Computed values

When the reaction Ni(iPr-amd)* → Ni(CH3CH(CH3)NC(CH3)NC(CH3)CH3)* + H* on Al-terminated Ni2Al3(10-11) (iPr-amd: N,N'-diisopropylacetamidinate) is calculated with rev-vdW-DF2 (remark: this method puts whole depositions too far uphill), the energy of reaction with all species adsorbed separately is -0.16 eV.
We ran PBEsol ΔSCF on r²SCAN+rVV10 geometries on an F atom (bonded to 2 Ti of the surface) of reacted MoF6 (split into F4MoO (with O from the slab, on O and Ti) and 2 × F (on Ti)) on pristine (110) facet of rutile-type TiO$_{2}$ (θ = 0.87 nm⁻²) (remark: not checked against measurements; other products may be lower) and found that its chemical shift ΔE$_{b}$ of the fluorine 1s binding energy relative to fluorine bonded to molybdenum in MoF$_{6}$ vapour is -2.69 eV.
We ran r2SCAN on the (10$\bar{1}$6)[1$\bar{2}$10] STGB in hcp Ti (remark: this method missed its lab check) and found that its grain boundary energy is 0.861 J/m2 and its interfacial excess volume per unit area is 0.06 Å.
When an O atom (bonded to 3 Ga; to 2 Ga without the defect; 3.27 Å from the defect) at an O vacancy holding two H (charge 0; as two H on metals; the missing O was bonded to 3 Ga; nearest metals Ga at 1.6 Å, Ga at 2.0 Å, Ga at 2.1 Å, Ga at 3.0 Å and Ga at 3.6 Å) in glassy Ga$_{2}$O$_{3}$ is calculated with LAK on r²SCAN geometries (remark: such values missed their lab check; a learned potential made the glass), the ¹⁷O quadrupolar coupling constant C_Q is 4.28 MHz.
When the F-43m GaAs host with mercury incorporated at 3.12% of the gallium lattice positions (6.9×10²⁰ cm⁻³) (neutral dopants on a regular lattice, r2SCAN cell of the dopant-free crystal, SOC off) is calculated with TASK on r²SCAN geometries (remark: not checked against measurements), the number of free holes per dopant atom is 1.
We ran ωB97M-V/SMD//B3LYP-D4 on the aqueous cleavage of the Si-N bond of Si(NHSiH3)2(NH2)-NHSiH3 (a cluster model of silicon nitride) by H3PO4 with H3O⁺ (3 further explicit waters, etchant at 1 mol/L, its parts already together, associative path) (remark: this method missed its lab check; ωB97M-V's Si-N barriers are far below those from measured etch rates) and found that its Gibbs energy of activation at 25 °C taken as the largest increase from the reactants or any preceding minimum is 39.5 kJ mol⁻¹ and its decadic logarithm of the Eyring–Polanyi rate per bond in s⁻¹ at 25 °C with the pre-formed etchant complex at 1 mol dm⁻³ is 5.9.
We ran PW6B95-D3(BJ)//ωB97X-D3(BJ) on the reactant complex of the gas-phase protolysis Rh(acac)(cod) + CH3CH(CH3)OH → Rh(CH3CH(CH3)O)(cod) + Hacac (singlet; Hacac: acetylacetone (enol), acac: acetylacetonate, cod: 1,5-cyclooctadiene) (remark: not checked against measurements) and found that its enthalpy relative to the separated reactants at 298 K is -33.1 kJ mol⁻¹.
We ran RPBE//r²SCAN+rVV10 on the reaction Ta-N-H* + Si2Cl6 → Ta-N-Si(SiCl3)Cl2* + HCl (next cycle's ligand exchange; following N-H* + TaCl5 → N-TaCl4* + HCl and then N-TaCl4* + NH3 → N-TaCl3(NH2)* + HCl and then N-TaCl3(NH2)* + NH3 → N-TaCl2(NH2)2* + HCl and then N-TaCl2(NH2)2* + NH3 → N-TaCl(NH2)3* + HCl and then N-TaCl(NH2)3* + NH3 → N-Ta(NH2)4* + HCl; the grafted Ta is bonded to one NH of the surface; SiCl3 = trichlorosilyl) on β-Si3N4(0001) with 6.0 NH2 and 6.0 NH per nm² (1.50 nm² cell) (remark: not checked against measurements; other bonds change too) and found that its net energy change from isolated reactants to isolated products is 0.33 eV, its E(adsorbed products before desorption) − E(separated reactants) is -0.03 eV and its desorption energy of the gas-phase product is 0.36 eV.
We ran r²SCAN+rVV10 on a surface O atom (bonded to H and Si, and to Hf of the adsorbate; level with the adsorbate-free surface's top heavy atom) beside the adsorbed product of the step O-Hf(NEt2)3* + H → O-Hf(NEt2)2* + HNEt2 (earlier: Hf(NEt2)4 binds at O-H and loses NEt2 as HNEt2) on (101)-oriented α-cristobalite SiO$_{2}$ with a single-silanol surface concentration of 4.9 × 10¹⁴ cm⁻² (θ = 0.61 nm⁻²) (remark: the product may have lower forms) and found that its bond length d(O-H) is 0.97 Å, its bond length d(O-Si) is 1.65 Å and its substrate–adsorbate bond distance d(O–Hf) is 2.48 Å.
We ran LDA on antipolar orthorhombic (Pbca) ZrO2 with N on 3.12% of the anion sites and compensating vacancies on 1.56% of the O sites (clamped to the polar phase's (111) plane at 0% biaxial strain, in its own lowest orientation, Zr32O61N2 cell) (remark: not checked against measurements) and found that its ΔE vs. polar Pca21 film is -9.6 meV per formula unit.
When the ligand transfer F* + TaCl5 → Cl* + TaFCl4, which hands Cl to a top Al atom (originally bonded to 3 O and 3 F) on fluorinated α-Al$_{2}$O$_{3}$(0001), θ(F) = 15.3 nm⁻² (cell area 1.37 nm²) is calculated with rev-vdW-DF2//r²SCAN+rVV10 (remark: r2SCAN+rVV10 missed its lab check on barriers; a lower path may exist; a surface atom is also pulled from its site; the product has a lower form), the max_(i<j) (E$_{j}$ − E$_{i}$) along the reaction path, including desorption is 2.51 eV.
We ran r2SCAN on a Ga atom (with a share of the trapped electrons; neighbours O at 1.82, 1.99, 2.01 and 2.09 Å; nearest metal Ga at 2.40 Å; 2.59 Å from the defect) at interstitial H (charge -1; as a hydroxyl; nearest metals Ga at 2.6 Å, In at 2.6 Å, In at 2.6 Å, Ga at 3.1 Å and In at 3.2 Å) in amorphous In-Ga-O with In:Ga = 1:1 (remark: not checked against measurements; a learned potential made the glass; it may ionize in a larger cell; metals trap two of the electrons, and in HSE06 such forms are almost never as stable as charge +1; includes a lasting rearrangement of the glass; without the cell's charged background, about 0.2 eV higher per unit of positive charge; with the core hole its sign may differ) and found that its initial-state ΔBE(Ga 1s) vs. the Ga mean in the defect-free film is -0.37 eV and its Ga 1s binding energy shift without final-state effects, relative to the same atom in the absence of the defect is -0.30 eV.
When a shorted ferroelectric capacitor with P4mm PbZr$_{0.5}$Ti$_{0.5}$O$_{3}$(001) meeting the terminal Ir plane of IrAl(001) at both interfaces (16 cation planes thick, ending in (Zr,Ti)O2 below and PbO above, ordered alloy, CsCl-type IrAl strained to fit the film, abrupt single-domain model, polarized toward the top interface) is calculated with TASK on r²SCAN+rVV10 geometries (remark: the same calculation in HSE06 missed its lab check; the electrode is strained by up to 5.7%; sensitive to the k-mesh), the n-type Schottky barrier with polarisation pointing away from the interface is 1.63 eV, the Φ$_{n}$ (P pointing toward the interface) is 1.47 eV, the p-type Schottky barrier with polarisation pointing away from the interface is 1.78 eV and the hole SBH at the interface on the head side of the polarization vector is 1.94 eV.
When an Al atom (bonded to 5 O at 1.84 to 2.15 Å and 1 N at 2.00 Å; 1.9 Å into the amorphous Al2O3 from the electrode's outer plane) in a stack of amorphous Al$_{2}$O$_{3}$ film with TaN(001) top and bottom electrodes is calculated with PBEsol ΔSCF on r²SCAN geometries (remark: atoms' shifts narrowly missed their lab check; one small model of the interface; the stack has a lower, rebuilt form; the shift's zero is unsure by a few tenths of an eV; the frozen core made Al's shifts 12% off in test molecules), the E$_{B}$ − ⟨E$_{B}$⟩ for Al 2p (average taken in amorphous Al$_{2}$O$_{3}$, 3–5.5 Å from the metal) is -0.80 eV, the initial-state part of the Al 2p XPS chemical shift, measured from the mean peak position 3–5.5 Å away from the metal in the amorphous Al$_{2}$O$_{3}$ is -0.50 eV and the Al 2p final-state shift vs. the mean BE in a-Al$_{2}$O$_{3}$ at 3–5.5 Å from the metal is -0.30 eV.
When interstitial Mn in zinc-blende SiGe in F-43m (an ordered alloy, charge +1, spin 2, about C3v symmetry, nucleus: Ge with 4 Si at 2.40 to 2.46 Å and 1 Mn at 2.81 Å, 2.81 Å from the atom with the most spin, mean of 3 alike) is calculated with HSE06, the atomic spin population (Voronoi partitioning) is 0.021 electrons, the N$_{s}$↑ − N$_{s}$↓ in the atom's PAW sphere is 0.003 electrons and the p-orbital spin population in the atom's PAW sphere is 0.012 electrons.
We ran r²SCAN ΔSCF on a Zr atom (bonded to 6 O at 2.04 to 2.26 Å and 1 F at 2.21 Å; bonded to the added F; 3.4 Å into the monoclinic ZrO2(010) from the electrode's outer plane) at interstitial F (2.1 Å into the monoclinic ZrO2(010) from the electrode's outer plane) in a stack of monoclinic ZrO2(010) between TiN(001) electrodes with 5.5 more O per nm² (remark: atoms' shifts narrowly missed their lab check; one small model of the interface; includes a wider rearrangement of the stack; without the defect, a final state screened by an electron from the metal, up to 1 eV under the poorly screened one; a final state screened by an electron from the metal, up to 1 eV under the poorly screened one) and found that its Zr 3d CLS vs. the same atom with the defect absent is 0.28 eV.
We ran r2SCAN on a Zn atom (bonded to 3 O; to 4 O without the defect; 2.35 Å from the defect) at an O vacancy (charge 0; the missing O was bonded to 1 In and 3 Zn; nearest metals In at 1.9 Å, Zn at 2.0 Å, Zn at 2.3 Å, Zn at 2.4 Å and In at 2.9 Å) in amorphous In-Zn-O with In:Zn = 1:1 (remark: not checked against measurements; a learned potential made the glass; it may ionize in a larger cell; with the core hole its sign may differ) and found that its initial-state ΔBE(Zn 1s) vs. the Zn mean in the defect-free film is 0.90 eV and its Zn 1s binding energy shift without final-state effects, relative to the same atom in the absence of the defect is 0.68 eV.
When randomly placed Sb atoms on Al sites in Al3Sc in Pm-3m (2.9 per 100 lattice sites, or 4% of the Al sites) is calculated with PBEsol, the r.m.s. atomic displacement √⟨u²⟩ relative to the lattice sites is 0.05 Å and the max. principal strain vs. ideal crystal of equal volume, any cell, ±2 % points is 0.2 %.
We ran HSE06 ΔSCF on a Ge atom (bonded to 1 O at 1.86 Å, 1 Cl at 2.11 Å and 2 Ge at 2.45 to 2.49 Å; bonded to the added Cl; 0.8 Å into the Ge from the interface) at a Ge dangling bond (backed by two Ge and one O) with added Cl (charge 0; 0.1 Å into the amorphous HfO2 from the interface) in a stack of Ge(001)–HfO$_{2}$ interface (remark: atoms' shifts narrowly missed their lab check; one small model of the interface) and found that its Ge 2p XPS chemical shift from the mean binding energy inside the defect-free germanium is 1.13 eV.
When In in place of one Si atom 1.9 Å below the Co/Si-terminated CoSi2(110) surface is calculated with BEEF-vdW on rescaled rev-vdW-DF2 geometries (remark: the same calculation in rev-vdW-DF2 missed its lab check on pure metals), the reaction energy of In-for-Si substitution by InH$_{3}$ gas, with 3/2 H$_{2}$(g) and solid Si as by-products is -0.02 eV and the E$_{seg}$ (vs. equivalent site 3.8 Å deep, negative when this site is preferred) is 0.00 eV.
We ran LAK on r²SCAN geometries on an O atom (of a hydroxyl; neighbours Zn at 2.03 Å (which has 3 O), In at 2.23 Å (6 O); H at 0.985 Å; 0.98 Å from the defect) at interstitial H (charge +1; as a hydroxyl; nearest metals Zn at 2.4 Å, In at 2.6 Å, Zn at 2.8 Å, Ga at 3.2 Å and Ga at 3.4 Å) in amorphous In-Ga-Zn oxide (In:Ga:Zn = 3:2:1) (remark: such values missed their lab check; a learned potential made the glass; the sign means little, as η is near 1) and found that its ¹⁷O quadrupolar coupling constant C_Q is 5.21 MHz and its asymmetry parameter of the nuclear quadrupole interaction is 0.92.
We ran optB88-vdW//rev-vdW-DF2 on CH3 adsorbed on Ni-terminated δ-Ni2Si(100) (axes b < a < c) precovered with 22.9 Ni per nm² (A = 1.05 nm²) (remark: the same calculation in rev-vdW-DF2 missed its lab check on clean surfaces) and found that its adsorption energy, with more negative values meaning stronger binding is -2.34 eV and its ΔΔE_ads vs. clean surface (positive = weaker binding) is -0.23 eV.
When a neutral Pb atom on Si's site in adsorbate-free Ge-terminated Si(001) surface with 2×1 periodicity (surface supercell of 2.36 nm²) is calculated with RPBE//r²SCAN+rVV10 (remark: r2SCAN+rVV10 missed its lab check), the second-layer (first subsurface layer) segregation energy, referenced to the ninth layer, negative if favourable is -0.72 eV, the E$_{seg}$, 9th → 3rd layer, between dimer rows (negative if favorable) is -0.36 eV, the E$_{seg}$, 9th → 3rd layer, under a dimer row (negative if favorable) is -0.32 eV, the E$_{seg}$(9→4), inter-row site, negative = favourable is -0.26 eV, the segregation energy from layer 9 to layer 4 (beneath a dimer row), negative if favorable is -0.07 eV and the E$_{seg}$(9→6), negative = favourable is -0.04 eV.
We ran PBEsol on rescaled r²SCAN geometries on the F-O complex (off-center substitutional F at the Co site, interstitial O) in Co in Fm$\bar{3}$m (separated by 3.79 Å, 1 host atom adjacent to both, 4 Co around F, 6 Co around O, 108-site supercell) (remark: not checked against measurements; may include binding to the vacancy beside F; the interaction reaches far, so further shells and periodic images may matter) and found that its binding energy (positive for attraction) is -0.029 eV.